Computed values

r²SCAN run on V3MnSe6 (R3, No. 146) finished: magnetization M = 1.00 μ_B/atom
r²SCAN run on ZnAuMg2 (Fm-3m, No. 225) finished: Mg–Au nearest-neighbor distance = 2.82 Å, Mg–Zn nearest-neighbor distance = 2.82 Å
r²SCAN run on CdK6O4 (P63mc, No. 186) finished: mean atoms-in-molecules (AIM) basin volume for K = 19.8 Å3, mean atoms-in-molecules (AIM) basin volume for Cd = 16.5 Å3, mean atoms-in-molecules (AIM) basin volume for O = 19.4 Å3
r2SCAN+rVV10 run on CsGeI2Br (Cm) finished: Ge–Br nearest-neighbor distance = 2.50 Å, Ge–I nearest-neighbor distance = 2.80 Å, Cs–I nearest-neighbor distance = 4.05 Å
r²SCAN run on PdCo2NiTe6 (R3, No. 146) finished: Drude plasma frequency = 3.06 eV, root-mean-square Fermi velocity = 3.89 ×10⁵ m/s, λ × ρ0 = 23.0 ×10⁻¹⁶ Ω m², smallest intraband plasma frequency = 2.87 eV, maximum plasma frequency = 3.40 eV, resistivity × MFP along the best axis = 20.2 ×10⁻¹⁶ Ω m²
r²SCAN run on Rh3NiGe (Cmcm, No. 63) finished: mean net atomic charge of Ni from Bader analysis = 0.27 e, mean net atomic charge of Rh from Bader analysis = -0.25 e, mean net atomic charge of Ge from Bader analysis = 0.48 e
r2SCAN+rVV10 run on ordered CdSe0.75S0.25 (Pmn21, No. 31) finished: me* along c = 0.11 m_0, me* along a = 0.12 m_0, b-axis electron effective mass = 0.12 m_0
r2SCAN+rVV10 run on PuAgTlCl6 (P-31c, No. 163) finished: ΔE_hull = 32 meV atom⁻¹, cohesion energy = 3.50 eV per atom, volumetric mass density = 4.64 g cm⁻³, DFT+SOC formation energy = -1.589 eV per atom
r2SCAN shifted to the HSE06 gap run on K2C5O9N8 (P-1, No. 2) finished: photon energy at which the direct absorption coefficient reaches 1 μm⁻¹ = 3.64 eV, calculated onset energy in excess of the band gap Eg = 0.03 eV, photon energy at which the direct absorption coefficient reaches 10 μm⁻¹ = 3.80 eV, direct contribution to the absorption coefficient at 589 nm = 0.00 per μm, ideal solar cell efficiency for a 0.5 μm thick absorber with direct absorption only = 0.7 %
r²SCAN run on Na4LaCe3S8 (R-3m) finished: formation energy per atom = -2.10 eV per atom
r²SCAN run on Cu3Rh2Y (P6/mmm, No. 191) finished: mean atoms-in-molecules (AIM) basin volume for Y = 14.8 Å3, mean atoms-in-molecules (AIM) basin volume for Rh = 17.8 Å3, mean atoms-in-molecules (AIM) basin volume for Cu = 13.9 Å3
r²SCAN run on EuLa2Si2 (P4/mbm, No. 127) finished: DOS(EF) = 0.68 per eV per atom